DFT results

compound  method  ideal work of separation (unrelaxed) [J m⁻²]  vertical separation d_z at the interface [angstrom]  contact work function [eV]  E_vac(with sheet) − E_vac(without sheet) [eV]
WSi2N4 monolayer on a Sc(0001) electrode  r2SCAN+rVV10  0.588  2.332  3.610  -0.747